{"compound": "TcAgO₄F", "space_group": "P1̄, No. 2", "method": "r2SCAN+rVV10", "electron DOS mass mde [m₀]": 8.5, "NC (300 K) [per cm³]": 6.2e+20, "energy offset of the next same-spin conduction band [eV]": 0.02, "hole effective mass [m₀]": 5.7, "DOS effective mass m*_DOS (holes) [m₀]": 5.5, "valence band effective density of states Nv at 300 K [per cm³]": 3.3e+20}